Calculated properties

Calculations on a sheet of NiSBr with PBE yield an electronic density of states near the Fermi level (within about 0.2 eV) of 0.607 states/eV per atom.

Calculations on orthorhombic S [#55] (at 4.5 GPa) with PW91 yield an electronic density of states near the Fermi level (within about 0.2 eV) of 0.387 states/eV per atom and a ⟨v_F⟩ of 9.361 10⁵ m/s.